Q: What does r2SCAN-L give for rhombohedral vanadium palladium carbide V2PdC (R3m, #160)?
A: The enthalpy of formation is -0.46 eV/atom.

Q: What does rMS-RPBEl give for Cs2Ag2TiSe4 (C222)?
A: The enthalpy of formation is -0.93 eV/atom.